Compound  Case  Functional  Remark  Gibbs energy of activation Δ‡G for TS1 measured from the isolated reactants (formation of the Si-O bond, 25 °C) [kJ/mol]
aqueous H2O2 with NH3 oxidizing the Si-Si bond of the Si native-oxide model cluster SiH(OSiH3)2-SiH3  3 further explicit waters, etchant at 1 mol/L, its parts already together, multistep oxidation  PBE0-D3(BJ)/SMD//B3LYP-D4  this method missed its lab check; no saddle was found, so a constrained structure stands in for it  56.7